Calculated properties

crystal & space group & case & method & remark & result \\
\hline
Ba3NbAsO8 & R-3m & random alloy & r2SCAN & - & mean nearest neighbour distances (Nb–O) 1.85 Å; mean nearest neighbour distances (As–O) 1.70 Å \\
Cr3Ge0.75Ir0.25 & Pm-3n & random alloy & r2SCAN & - & mean sizes of spin moments in atomic spheres (Cr) 2.33 μB \\
Cd$_{4}$Al$_{6}$MoO$_{16}$ & No. 217 & In substituting for Cd (In$_\text{Cd}$) & HSE06 & - & transition level above valence band (+1/0) 4.05 eV; transition level below conduction band (+1/0) 0.69 eV; transition level above valence band (0/-1) 4.44 eV; transition level below conduction band (0/-1) 0.31 eV \\
Mg$_{2}$C (magnesium methanide) & No. 225 & Al substituting for C (Al$_\text{C}$), in the growth environment that most promotes this defect & r2SCAN with HSE06 band edges & - & formation energy with Fermi level in mid gap 4.24 eV \\
InGaZnO$_{4}$ (indium gallium zinc oxide) & No. 10 & pair made of a H interstitial defect and a vacant Ga site (H$_\text{i}$–Va$_\text{Ga}$), ordered arrangement of the alloy atoms & HSE06 & the host may rearrange around v_Ga–H_i(0); the host may rearrange around v_Ga(0); v_Ga can rearrange into a lower defect & binding energy (positive if they attract) (between neutral defects) 3.21 eV \\
Ca$_{2}$Rh$_{3}$O$_{8}$ & No. 12 & (31$\bar{1}$) surface, terminated by 2 O over Rh & r2SCAN & - & moment within spheres of topmost atoms (Rh) 0.58 μB \\
CaS$_{3}$O$_{10}$ & No. 14 & (10$\bar{1}$) surface, terminated by a half layer of O over a half layer of O, O, S$_{3}$O$_{2}$, CaO$_{4}$, 2 O, CaO$_{4}$, S$_{3}$O$_{2}$, O and 2 O, from the bulk band edges & r2SCAN & - & electron affinity 2.73 eV \\
Zr$_{5}$Sn$_{3}$ & No. 193 & (10$\bar{1}$1) surface, terminated by 2 Zr over Sn & r2SCAN & - & work function 3.54 eV \\